Simulation summary

hybrid DFT (HSE06) gives the complex formed by a Si-site vacancy and a H interstitial defect in alpha-quartz silica (charge -2, spin 1/2, about C1 symmetry, nucleus: O with 1 Si at 1.64 Å, with the most spin) a smallest-magnitude principal value of the ¹⁷O hyperfine tensor of 88.4 MHz, a ¹⁷O HFC principal value Aii (second largest in magnitude) of 91.4 MHz, a largest-magnitude principal value of the ¹⁷O hyperfine tensor of -316 MHz and a core correction A1c to the ¹⁷O Fermi-contact hyperfine coupling of 115 MHz.